Relaxed structures from a DFT study of interstitial H near the interface of Al2O3 on Al0.25Ga0.75N(0001)

They can include metastable forms and reference structures, such as a clean host or a free molecule. Learned potentials proposed many of the starting structures, and made any amorphous part.

A periodic cell (Al71Ga56H5N75O79, charge +1), relaxed in r2SCAN:
286
Lattice="11.4785 0 0 -0.4415 11.47 0 -0.3357 -0.4538 23.5157" pbc="T T T"
N 3.483 0.889 0.011
N 5.575 3.189 0.028
N 8.709 2.403 0.143
N 2.521 4.001 0.115
N 10.927 4.796 0.1
N 0.791 10.091 0.058
N 0.344 1.684 0.192
N 7.83 5.489 0.229
N 4.714 6.292 0.194
N 6.917 8.587 0.202
N 3.944 9.327 0.25
N 6.528 0.166 0.31
N 1.725 7.079 0.271
N 10.027 7.837 0.333
N 9.101 10.918 0.322
Al 5.163 1.461 0.724
Ga 2.171 2.179 0.725
Ga 10.467 3.004 0.754
Ga 7.328 3.678 0.76
Ga 4.31 4.465 0.77
Ga 1.209 5.251 0.8
Al 3.475 7.573 0.843
Ga 2.557 10.625 0.76
Ga 10.947 11.34 0.806
Al 8.276 0.716 0.881
Ga 9.601 6.007 0.877
Ga 6.502 6.786 0.851
Ga 0.35 8.355 0.856
Ga 8.665 9.096 0.919
Al 5.654 9.843 0.868
N 5.162 1.395 2.667
N 2.143 2.167 2.695
N 10.504 2.969 2.703
N 7.386 3.714 2.723
N 4.307 4.49 2.725
N 3.388 7.556 2.728
N 5.652 9.893 2.749
N 2.543 10.667 2.717
N 10.938 11.37 2.746
N 8.232 0.681 2.757
N 1.227 5.301 2.751
N 9.61 6.013 2.802
N 6.507 6.802 2.776
N 0.384 8.305 2.792
N 8.716 9.089 2.826
Al 6.493 0.185 3.345
Al 3.434 0.93 3.336
Ga 5.619 3.188 3.341
Ga 2.537 3.974 3.345
Ga 0.357 1.695 3.356
Ga 8.732 2.465 3.374
Ga 10.949 4.737 3.401
Ga 7.822 5.499 3.382
Ga 4.732 6.281 3.374
Al 1.672 7.042 3.377
Ga 10.065 7.812 3.406
Ga 6.942 8.588 3.429
Ga 3.859 9.362 3.352
Ga 0.8 10.115 3.399
Ga 9.156 10.892 3.401
N 6.515 0.177 5.242
N 3.4 0.893 5.251
N 0.307 1.718 5.311
N 8.78 2.471 5.323
N 5.636 3.211 5.289
N 2.537 3.974 5.295
N 7.805 5.54 5.325
N 4.786 6.311 5.321
N 1.658 7.032 5.273
N 10.03 7.837 5.347
N 3.833 9.383 5.299
N 0.82 10.124 5.341
N 9.166 10.836 5.349
N 10.924 4.699 5.351
N 6.984 8.562 5.369
Ga 8.279 0.675 5.934
Ga 5.168 1.424 5.909
Ga 2.093 2.188 5.945
Ga 7.41 3.727 5.927
Ga 4.311 4.502 5.9
Ga 9.603 6.021 5.931
Al 6.524 6.803 5.919
Ga 3.42 7.579 5.923
Ga 0.345 8.325 5.944
Al 8.73 9.085 5.943
Ga 5.625 9.868 5.922
Al 2.545 10.629 5.926
Ga 11.385 -0.085 5.964
Al 10.502 2.952 5.958
Ga 1.22 5.252 5.957
N 4.269 4.491 7.836
N 6.532 6.803 7.803
N 8.752 9.095 7.834
N 2.565 10.603 7.824
N -0.059 -0.055 7.92
N 8.284 0.702 7.889
N 5.159 1.441 7.856
N 2.056 2.223 7.921
N 10.498 2.899 7.864
N 7.439 3.694 7.877
N 1.252 5.221 7.93
N 9.618 6.007 7.869
N 3.431 7.62 7.871
N 0.348 8.312 7.889
N 5.582 9.872 7.867
Ga 5.628 3.231 8.442
Ga 4.756 6.295 8.416
Ga 6.961 8.614 8.443
Ga 6.502 0.188 8.505
Ga 3.394 0.917 8.509
Al 0.33 1.684 8.544
Al 8.749 2.443 8.469
Al 2.572 3.964 8.48
Ga 10.907 4.714 8.509
Ga 7.839 5.519 8.471
Ga 1.678 7.049 8.509
Ga 10.057 7.789 8.509
Al 3.854 9.375 8.474
Ga 0.807 10.092 8.538
Ga 9.194 10.882 8.505
N 4.768 6.274 10.335
N 8.78 2.461 10.353
N 5.607 3.265 10.379
N 2.657 3.973 10.388
N 7.814 5.53 10.419
N 6.939 8.691 10.377
N 3.856 9.411 10.37
N 6.464 0.2 10.465
N 3.369 0.885 10.478
N 0.304 1.677 10.492
N 10.88 4.691 10.482
N 1.695 7.025 10.483
N 10.063 7.755 10.456
N 0.851 10.043 10.504
N 9.215 10.881 10.451
Ga 7.409 3.71 10.918
Ga 1.24 5.194 10.884
Ga 5.126 1.507 11.021
Al 10.461 2.925 11.047
Al 4.386 4.557 10.982
Ga 6.504 6.857 10.955
Ga 3.496 7.594 10.971
Ga 8.748 9.104 10.996
Al 5.599 9.902 10.985
Ga 8.28 0.68 11.069
Ga 2.085 2.223 11.057
Ga 0.342 8.254 11.138
Al 2.554 10.596 11.11
Ga -0.059 -0.185 11.184
Ga 9.544 6.003 11.168
H 8.311 0.69 12.604
O 4.752 4.758 12.744
O 1.19 4.983 12.716
O 6.603 7.327 12.726
O 5.351 9.896 12.727
O 4.743 2.009 12.845
O 7.346 3.363 12.755
O 3.879 7.472 12.776
O 9.071 8.958 12.82
O 10.415 2.971 12.877
O 2.599 10.789 12.907
O 1.868 2.406 12.983
O 9.009 6.096 13.007
O 0.24 7.875 13.044
O -0.242 10.73 12.993
Al 8.165 7.637 13.543
Al 5.696 3.378 13.612
Al 8.77 2.839 13.746
Al 0.529 3.558 13.66
Al 5.328 8.28 13.685
Al 3.996 6.023 13.793
Al 0.851 6.371 13.766
Al 4.181 10.725 13.818
Al 10.581 9.192 13.933
Al 3.321 2.151 13.968
Al 1.149 11.159 14.183
O 8.693 1.274 14.632
O -0.346 5.338 14.58
O 2.413 6.172 14.652
O 5.546 0.389 14.817
O 4.128 3.533 14.818
Al 9.348 5.687 14.781
O 6.972 8.549 14.751
O 5.105 6.761 14.921
O 4.248 9.296 14.855
O 3.095 0.693 15.002
O 9.615 7.597 14.971
O 0.443 0.797 15.072
O 6.68 2.899 15.082
O 9.029 3.936 15.066
O 0.771 9.652 15.117
O 9.484 10.186 15.12
Al 10.171 0.44 15.262
Al 7.043 1.079 15.434
O 0.879 3.347 15.402
O 7.535 5.842 15.539
Al 8.003 9.543 15.831
Al 6.515 7.227 15.999
Al 7.489 4.128 16.169
Al 4.508 0.751 16.345
Al -0.073 4.733 16.304
Al 2.368 6.36 16.415
O 7.263 11.002 16.408
Al 4.312 3.852 16.547
Al 4.039 9.037 16.541
Al 0.552 1.926 16.551
O 2.529 8.105 16.747
O 10.309 1.277 16.791
O 9.787 5.703 16.766
Al 1.012 9.13 16.765
O 0.759 6.133 16.886
Al 9.672 7.497 16.857
O 6.144 1.331 17.044
O 8.005 8.173 16.977
O 3.803 2.264 17.125
O 5.895 4.393 17.179
O 5.32 7.957 17.216
O 3.265 5.112 17.291
O 10.829 8.788 17.286
O 3.951 10.66 17.297
O -0.222 3.417 17.544
O 8.472 3.723 17.707
Al 7.153 0.271 17.93
O 1.503 1.347 18.018
Al 9.595 2.384 17.95
Al 9.176 5.28 18.436
O 1.57 9.818 18.367
O 8.472 1.103 18.649
Al 3.23 2.229 18.791
O 9.744 7.114 18.833
Al 5.043 7.601 18.926
Al 5.818 4.571 18.958
Al 10.291 9.223 18.951
Al 1.518 -0.078 19.111
O 5.906 10.659 19.083
O 2.093 3.6 19.211
Al 2.906 5.225 19.235
O 7.463 5.467 19.204
O 8.687 10.006 19.201
Al 4.081 10.579 19.212
O -0.638 10.938 19.178
Al 0.268 3.362 19.328
O 4.632 5.936 19.289
O 3.741 8.741 19.276
O 1.683 6.571 19.372
O 3.398 0.533 19.468
O 10.527 2.078 19.494
O 4.784 3.219 19.524
O 10.639 4.849 19.491
H 7.322 6.403 19.491
Al 1.94 8.378 19.526
Al 9.833 0.394 19.561
Al -0.177 6.587 19.694
Al 7.12 9.554 19.696
O 6.536 7.929 19.766
O 0.113 8.441 19.952
O 1.576 -0.342 21.02
O 6.691 1.982 21.195
O 0.531 3.538 21.214
O 3.069 5.026 21.167
O 3.981 10.538 21.19
O 9.262 0.516 21.286
O 2.043 8.591 21.346
O 3.4 2.209 21.419
Al 5.213 2.852 21.389
O 5.871 4.719 21.383
O 8.854 3.819 21.457
O 10.804 6.294 21.451
O 7.229 9.627 21.471
Al 3.176 0.38 21.552
O 7.99 6.774 21.619
O 4.829 7.567 21.58
O 9.998 9.178 21.622
Al 0.465 9.517 21.63
Al 10.569 4.476 21.693
Al 8.301 2.024 21.763
Al 2.229 3.557 21.75
Al 4.481 5.817 21.843
Al 6.61 7.977 21.8
Al 7.572 5.02 21.892
Al 3.663 8.931 21.903
Al 9.617 7.449 22.026
Al 8.727 10.38 22.021
H 0.005 1.207 22.686
H 6.213 -0.305 22.799
H 1.353 6.652 22.766

A periodic cell (Al71Ga56H5N75O79, charge -1), relaxed in r2SCAN:
286
Lattice="11.4785 0 0 -0.4415 11.47 0 -0.3357 -0.4538 23.5157" pbc="T T T"
N 3.488 0.896 0.026
N 8.722 2.401 0.148
N 5.59 3.164 0.054
N 2.536 4.008 0.119
N 10.952 4.803 0.098
N 7.861 5.496 0.077
N 0.813 10.117 0.087
N 0.356 1.694 0.201
N 4.731 6.291 0.153
N 6.933 8.597 0.193
N 6.537 0.167 0.317
N 1.747 7.092 0.274
N 10.081 7.861 0.344
N 3.944 9.348 0.263
N 9.115 10.927 0.334
Al 5.179 1.46 0.731
Ga 2.183 2.194 0.72
Ga 10.47 3.02 0.733
Ga 7.354 3.726 0.678
Ga 4.341 4.48 0.729
Ga 6.542 6.768 0.741
Ga 1.224 5.264 0.786
Ga 9.582 6.013 0.793
Al 3.511 7.566 0.806
Al 5.677 9.835 0.843
Ga 2.572 10.639 0.779
Ga 10.952 11.352 0.809
Al 8.282 0.724 0.876
Ga 0.385 8.37 0.867
Ga 8.672 9.09 0.886
N 5.171 1.394 2.68
N 2.154 2.176 2.702
N 10.515 2.978 2.698
N 7.402 3.731 2.69
N 4.319 4.497 2.712
N 1.241 5.311 2.75
N 6.526 6.801 2.728
N 3.407 7.56 2.713
N 5.664 9.897 2.742
N 2.555 10.677 2.739
N 8.24 0.689 2.76
N 9.618 6.021 2.76
N 0.407 8.316 2.808
N 8.731 9.095 2.814
N 10.949 11.381 2.757
Al 6.503 0.185 3.335
Al 3.445 0.94 3.339
Ga 0.365 1.709 3.348
Ga 8.736 2.482 3.346
Ga 5.639 3.201 3.305
Ga 2.554 3.986 3.327
Ga 7.834 5.51 3.342
Ga 4.76 6.287 3.334
Ga 3.876 9.363 3.334
Ga 10.952 4.754 3.369
Al 1.695 7.049 3.364
Ga 10.075 7.812 3.372
Ga 6.954 8.579 3.388
Ga 0.811 10.126 3.4
Ga 9.162 10.895 3.386
N 6.522 0.182 5.241
N 3.406 0.902 5.259
N 0.314 1.728 5.313
N 8.786 2.48 5.313
N 5.646 3.218 5.275
N 2.546 3.981 5.29
N 10.931 4.709 5.337
N 7.815 5.548 5.308
N 4.798 6.318 5.304
N 1.671 7.038 5.269
N 10.038 7.842 5.331
N 3.842 9.389 5.295
N 0.828 10.133 5.349
N 9.173 10.843 5.346
N 6.992 8.565 5.351
Ga 8.286 0.684 5.92
Ga 5.179 1.435 5.897
Ga 2.1 2.198 5.939
Al 10.506 2.963 5.943
Ga 7.417 3.738 5.908
Ga 4.322 4.511 5.881
Ga 1.226 5.258 5.941
Ga 9.608 6.029 5.912
Al 6.533 6.809 5.899
Ga 3.435 7.583 5.908
Ga 0.351 8.329 5.928
Al 8.736 9.088 5.923
Ga 5.636 9.869 5.907
Al 2.556 10.635 5.921
Ga 11.389 -0.076 5.956
N 4.272 4.499 7.828
N 6.536 6.811 7.793
N 8.754 9.1 7.824
N 2.571 10.61 7.825
N -0.056 -0.046 7.919
N 8.286 0.709 7.885
N 5.163 1.448 7.853
N 2.06 2.232 7.923
N 10.5 2.908 7.859
N 7.441 3.703 7.868
N 1.254 5.228 7.924
N 9.62 6.015 7.86
N 3.436 7.626 7.865
N 0.35 8.317 7.882
N 5.587 9.878 7.86
Ga 5.631 3.239 8.436
Ga 4.761 6.303 8.41
Ga 6.963 8.621 8.439
Ga 6.502 0.194 8.502
Ga 3.398 0.926 8.51
Al 0.333 1.693 8.54
Al 8.75 2.452 8.461
Al 2.576 3.973 8.476
Ga 10.909 4.723 8.502
Ga 7.842 5.527 8.464
Ga 1.683 7.056 8.502
Ga 10.059 7.795 8.502
Al 3.86 9.379 8.47
Ga 0.81 10.097 8.53
Ga 9.195 10.886 8.496
N 8.777 2.469 10.347
N 4.768 6.283 10.331
N 5.604 3.273 10.375
N 2.655 3.984 10.389
N 7.811 5.539 10.416
N 6.936 8.7 10.376
N 3.856 9.414 10.368
N 9.213 10.884 10.443
N 6.458 0.206 10.468
N 3.367 0.892 10.484
N 0.304 1.686 10.493
N 10.876 4.699 10.477
N 1.694 7.033 10.478
N 10.061 7.76 10.452
N 0.85 10.047 10.496
Ga 7.405 3.717 10.919
Ga 1.236 5.205 10.888
Ga 5.123 1.518 11.036
Al 10.457 2.933 11.046
Al 4.386 4.566 10.985
Ga 6.502 6.867 10.963
Ga 3.496 7.598 10.981
Ga 8.746 9.107 11.002
Al 5.592 9.908 11.001
Ga 8.28 0.685 11.064
Ga 2.085 2.234 11.07
Ga 0.339 8.259 11.143
Al 2.553 10.598 11.11
Ga -0.061 -0.182 11.179
Ga 9.538 6.011 11.179
H 8.312 0.686 12.597
O 4.749 4.772 12.742
O 1.169 5.001 12.718
O 6.593 7.343 12.729
O 5.324 9.901 12.741
O 7.336 3.366 12.753
O 3.866 7.471 12.786
O 9.062 8.954 12.823
O 4.731 2.038 12.853
O 10.403 2.981 12.871
O 2.584 10.764 12.903
O 1.87 2.438 12.991
O 8.997 6.1 13.009
O 0.231 7.875 13.044
O -0.253 10.73 12.981
Al 5.693 3.398 13.635
Al 8.152 7.64 13.567
Al 0.505 3.582 13.672
Al 5.315 8.286 13.716
Al 8.757 2.85 13.755
Al 3.985 6.021 13.814
Al 0.838 6.378 13.789
Al 4.152 10.73 13.852
Al 3.317 2.186 13.996
Al 10.569 9.191 13.95
Al 1.136 11.158 14.177
O 8.684 1.276 14.617
O -0.365 5.344 14.588
O 2.401 6.167 14.664
O 5.553 0.401 14.815
O 4.146 3.576 14.838
Al 9.327 5.696 14.808
O 6.959 8.554 14.764
O 5.099 6.768 14.924
O 4.243 9.302 14.892
O 3.105 0.679 14.967
O 9.595 7.597 14.981
O 0.436 0.803 15.056
O 6.682 2.912 15.096
O 9.022 3.944 15.061
O 0.736 9.651 15.105
O 9.467 10.194 15.111
Al 10.162 0.446 15.259
Al 7.048 1.084 15.449
O 0.858 3.358 15.401
O 7.512 5.844 15.528
Al 8 9.538 15.851
Al 6.5 7.226 16.039
Al 7.487 4.138 16.209
Al -0.124 4.744 16.336
Al 4.521 0.755 16.351
Al 2.353 6.356 16.439
O 7.273 11.01 16.419
Al 0.543 1.94 16.548
Al 4.362 3.879 16.601
Al 4.024 9.025 16.595
O 2.494 8.11 16.72
O 10.3 1.298 16.771
O 9.742 5.682 16.796
Al 0.977 9.125 16.763
O 0.731 6.146 16.879
Al 9.647 7.464 16.915
O 6.152 1.332 17.05
O 7.985 8.162 16.981
O 3.791 2.268 17.069
O 5.935 4.413 17.263
O 3.279 5.132 17.303
O 5.295 7.923 17.25
O 10.787 8.795 17.272
O 3.952 10.676 17.292
O -0.211 3.419 17.557
O 8.49 3.707 17.682
Al 7.16 0.277 17.953
O 1.505 1.34 17.972
Al 9.609 2.389 17.963
O 1.54 9.828 18.341
Al 9.062 5.264 18.577
O 8.486 1.107 18.655
Al 3.236 2.227 18.754
O 9.737 7.098 18.827
Al 5.04 7.584 19.003
Al 10.273 9.226 18.952
Al 1.51 -0.064 19.088
Al 5.883 4.494 19.133
O 5.899 10.679 19.096
O 2.097 3.599 19.197
O 3.708 8.764 19.193
O 8.673 10.013 19.219
Al 4.074 10.588 19.217
O -0.645 10.94 19.154
Al 0.276 3.37 19.347
Al 2.927 5.225 19.281
O 3.363 0.529 19.439
O 4.76 3.09 19.444
O 4.656 5.901 19.355
O 1.697 6.577 19.357
O 10.559 2.063 19.486
O 10.627 4.842 19.521
Al 1.925 8.391 19.52
Al 9.837 0.393 19.58
O 7.519 5.164 19.565
Al -0.171 6.579 19.686
O 6.518 7.965 19.794
Al 7.104 9.57 19.751
O 0.096 8.429 19.912
O 1.539 -0.28 21.022
O 6.682 1.802 21.223
O 0.554 3.535 21.219
O 3.093 5.041 21.175
O 3.946 10.575 21.181
O 9.289 0.519 21.299
O 5.795 4.432 21.269
O 1.998 8.669 21.332
O 3.395 2.197 21.436
Al 5.221 2.729 21.358
O 8.889 3.772 21.465
Al 7.538 5.144 21.518
O -0.549 6.297 21.468
O 8.23 6.891 21.533
O 4.668 7.671 21.472
O 7.238 9.616 21.51
Al 3.148 0.398 21.557
O 10.074 9.25 21.644
Al 0.459 9.588 21.648
Al 10.571 4.473 21.681
Al 6.632 7.861 21.736
Al 8.298 2.033 21.76
Al 2.257 3.583 21.751
Al 4.618 5.841 21.753
Al 3.619 8.98 21.913
H 6.238 6.302 22.014
Al 9.756 7.49 22.028
Al 8.728 10.381 22.028
H 0.016 1.215 22.695
H 6.236 -0.286 22.806
H 1.356 6.655 22.769

A periodic cell (Al71Ga56H5N75O79, charge -1), relaxed in r2SCAN:
286
Lattice="11.4785 0 0 -0.4415 11.47 0 -0.3357 -0.4538 23.5157" pbc="T T T"
N 3.511 0.909 0.04
N 5.581 3.195 0.074
N 2.533 4.013 0.136
N 10.946 4.816 0.081
N 7.834 5.494 0.096
N 0.357 1.704 0.209
N 8.716 2.413 0.169
N 4.705 6.303 0.219
N 10.034 7.905 0.184
N 6.91 8.616 0.197
N 0.861 10.14 0.157
N 6.536 0.182 0.338
N 1.729 7.101 0.268
N 3.952 9.342 0.266
N 9.109 10.964 0.385
Ga 2.186 2.192 0.732
Ga 10.47 3.038 0.738
Ga 7.352 3.735 0.711
Ga 9.579 6.066 0.731
Al 5.182 1.481 0.75
Ga 4.323 4.479 0.781
Ga 1.208 5.272 0.784
Ga 6.542 6.779 0.779
Al 3.479 7.589 0.848
Ga 0.328 8.375 0.809
Ga 2.604 10.65 0.807
Ga 10.966 11.36 0.831
Al 8.277 0.744 0.91
Ga 8.679 9.104 0.866
Al 5.667 9.852 0.869
N 5.173 1.407 2.696
N 2.154 2.18 2.712
N 10.513 2.987 2.703
N 7.398 3.737 2.712
N 4.313 4.503 2.743
N 1.236 5.317 2.748
N 9.615 6.043 2.723
N 6.519 6.813 2.741
N 3.393 7.573 2.739
N 8.233 0.7 2.788
N 0.385 8.317 2.773
N 8.728 9.1 2.8
N 5.661 9.907 2.76
N 2.568 10.685 2.763
N 10.95 11.39 2.775
Ga 5.639 3.208 3.332
Ga 2.541 3.991 3.34
Ga 7.843 5.523 3.338
Al 6.5 0.195 3.357
Al 3.446 0.949 3.357
Ga 0.363 1.717 3.358
Ga 8.738 2.49 3.363
Ga 10.941 4.771 3.357
Ga 4.751 6.297 3.353
Al 1.673 7.059 3.362
Ga 10.069 7.82 3.371
Ga 6.958 8.592 3.398
Ga 3.876 9.371 3.362
Ga 0.81 10.121 3.389
Ga 9.161 10.898 3.387
N 6.521 0.183 5.258
N 3.407 0.905 5.272
N 0.314 1.73 5.32
N 8.787 2.482 5.325
N 5.645 3.219 5.292
N 2.542 3.984 5.299
N 10.926 4.715 5.33
N 7.816 5.553 5.304
N 4.797 6.321 5.314
N 1.664 7.043 5.267
N 10.036 7.845 5.33
N 3.844 9.39 5.314
N 0.829 10.129 5.344
N 9.172 10.841 5.348
N 6.993 8.568 5.357
Ga 8.289 0.683 5.928
Ga 5.178 1.435 5.914
Ga 2.098 2.199 5.948
Al 10.508 2.967 5.946
Ga 7.418 3.743 5.913
Ga 4.319 4.513 5.889
Ga 1.22 5.262 5.942
Ga 9.608 6.032 5.915
Al 6.535 6.811 5.905
Ga 3.429 7.583 5.916
Ga 0.347 8.331 5.933
Al 8.736 9.089 5.93
Ga 5.638 9.869 5.923
Al 2.553 10.635 5.928
Ga 11.39 -0.079 5.955
N 4.274 4.494 7.832
N 6.538 6.806 7.796
N 8.756 9.095 7.829
N 2.571 10.603 7.831
N -0.055 -0.054 7.918
N 8.29 0.703 7.891
N 5.165 1.441 7.865
N 2.063 2.225 7.926
N 10.505 2.905 7.859
N 7.442 3.7 7.87
N 1.256 5.225 7.922
N 9.621 6.011 7.862
N 3.437 7.621 7.871
N 0.351 8.314 7.884
N 5.59 9.873 7.873
Ga 5.631 3.234 8.441
Ga 4.763 6.297 8.416
Ga 6.967 8.614 8.448
Ga 6.508 0.188 8.513
Ga 3.398 0.918 8.517
Al 0.336 1.683 8.541
Al 8.754 2.45 8.458
Al 2.578 3.966 8.476
Ga 10.913 4.72 8.504
Ga 7.843 5.522 8.469
Ga 1.683 7.052 8.505
Ga 10.062 7.791 8.507
Al 3.86 9.375 8.477
Ga 0.81 10.092 8.538
Ga 9.2 10.88 8.505
N 8.783 2.465 10.339
N 4.773 6.269 10.336
N 5.605 3.259 10.377
N 2.662 3.967 10.382
N 7.815 5.527 10.418
N 6.94 8.688 10.384
N 3.86 9.406 10.375
N 6.469 0.196 10.481
N 3.37 0.877 10.488
N 0.309 1.667 10.488
N 10.886 4.69 10.477
N 1.7 7.025 10.476
N 10.066 7.751 10.453
N 0.853 10.035 10.504
N 9.218 10.871 10.454
Ga 7.406 3.705 10.919
Ga 1.249 5.194 10.881
Ga 5.124 1.504 11.039
Al 10.468 2.919 11.035
Al 4.387 4.552 10.989
Ga 6.507 6.854 10.97
Ga 3.5 7.587 10.982
Ga 8.749 9.093 11.014
Al 5.599 9.896 11.007
Ga 8.292 0.683 11.059
Ga 2.087 2.22 11.071
Ga 0.344 8.246 11.15
Al 2.554 10.586 11.121
Ga -0.056 -0.199 11.199
Ga 9.546 5.999 11.173
H 8.363 0.73 12.594
O 7.322 3.31 12.742
O 4.752 4.744 12.748
O 1.23 4.979 12.704
O 6.6 7.322 12.736
O 5.334 9.886 12.746
O 3.877 7.454 12.783
O 9.062 8.927 12.829
O 4.719 1.997 12.857
O 10.417 2.942 12.851
O 2.583 10.75 12.917
O 1.863 2.408 12.983
O 9.009 6.08 12.994
O 0.247 7.848 13.043
O -0.246 10.686 12.997
Al 5.683 3.354 13.632
Al 8.16 7.609 13.579
Al 8.764 2.77 13.706
Al 0.51 3.574 13.667
Al 5.326 8.268 13.719
Al 3.992 6.005 13.809
Al 0.861 6.35 13.775
Al 4.156 10.709 13.852
Al 3.298 2.145 13.998
Al 10.564 9.139 13.975
Al 1.128 11.112 14.207
O -0.334 5.261 14.521
O 8.68 1.231 14.633
O 2.414 6.16 14.666
O 5.541 0.367 14.834
O 4.122 3.533 14.835
Al 9.354 5.639 14.774
O 6.97 8.535 14.774
O 5.099 6.751 14.928
O 4.229 9.275 14.88
O 3.091 0.66 15.001
O 8.997 3.891 14.987
O 9.641 7.569 14.963
O 0.428 0.76 15.072
O 6.652 2.867 15.096
O 9.468 10.151 15.13
O 0.724 9.611 15.153
Al 10.155 0.4 15.281
O 0.88 3.308 15.395
Al 7.042 1.044 15.467
O 7.512 5.818 15.465
Al 8.015 9.496 15.893
Al 6.515 7.196 16.025
Al 7.501 4.112 16.137
Al -0.101 4.699 16.3
Al 4.52 0.725 16.38
Al 2.348 6.351 16.437
O 7.278 10.977 16.431
Al 0.555 1.891 16.56
Al 4.343 3.853 16.577
Al 4.007 9.009 16.575
O 9.762 5.592 16.652
O 10.306 1.243 16.799
O 0.717 6.132 16.834
O 2.482 8.097 16.764
Al 0.928 9.103 16.831
Al 9.689 7.385 16.899
O 7.999 8.074 16.974
O 6.154 1.284 17.069
O 3.818 2.253 17.128
O 5.929 4.418 17.203
O 5.299 7.929 17.233
O 3.26 5.102 17.289
O 3.941 10.636 17.315
O 10.74 8.772 17.363
O -0.192 3.384 17.541
O 8.491 3.682 17.622
Al 9.616 2.375 17.949
Al 7.196 0.25 17.975
O 1.496 1.288 18.008
O 1.546 9.81 18.396
Al 9.087 5.162 18.54
O 8.448 1.194 18.678
O 9.777 6.848 18.68
Al 3.302 2.222 18.823
Al 5.896 4.538 19.024
Al 5.052 7.587 18.964
O 8.588 10.178 19.006
Al 1.483 -0.096 19.143
Al 10.164 9.176 19.099
O 5.897 10.684 19.13
O 2.125 3.565 19.212
Al 2.937 5.202 19.25
Al 4.087 10.557 19.236
Al 0.306 3.304 19.339
O 4.657 5.909 19.302
O 1.695 6.526 19.348
O 3.712 8.718 19.294
O -0.66 10.88 19.298
O 3.426 0.53 19.488
O 10.58 2.022 19.464
O 4.798 3.191 19.52
O 10.645 4.729 19.54
Al 1.889 8.35 19.549
Al 9.81 0.394 19.55
O 7.526 5.072 19.566
Al -0.192 6.514 19.65
Al 7.156 9.593 19.74
O 6.472 8.027 19.83
O 0.081 8.335 19.908
H 9.144 8.244 20.246
O 1.613 -0.271 21.062
O 0.555 3.485 21.234
O 3.04 5.035 21.182
O 3.994 10.531 21.219
O 9.257 0.565 21.287
O 6.676 1.967 21.253
O 3.425 2.222 21.45
Al 5.218 2.865 21.429
O 5.773 4.666 21.447
O 10.757 6.284 21.402
O 2.007 8.633 21.365
O 8.903 3.752 21.481
Al 7.567 5.035 21.525
O 7.338 9.653 21.51
Al 3.222 0.401 21.564
Al 10.576 4.467 21.646
O 4.798 7.558 21.61
O 7.932 6.787 21.666
Al 0.51 9.641 21.74
Al 8.3 2.043 21.78
Al 2.236 3.554 21.77
Al 9.581 7.595 21.763
Al 6.618 7.99 21.764
O 10.198 9.46 21.776
Al 4.46 5.812 21.866
Al 3.651 8.925 21.911
Al 8.794 10.472 22.084
H 0.024 1.225 22.703
H 6.23 -0.278 22.827
H 1.357 6.665 22.762
